First-principles data

Nd(HSeO₃)(SeO₃)·2H₂O (space group P2₁2₁2₁)
functional: r2SCAN+rVV10
Nd 5d orbital occupancy per atom: 1.1
band center ε_5d − E_VBM of occupied Nd states: -2.99 eV
H 1s orbital occupancy per atom: 0.4
band center ε_1s − E_VBM of occupied H states: -6.27 eV
Se 4p orbital occupancy per atom: 2.1
band center ε_4p − E_VBM of occupied Se states: -4.41 eV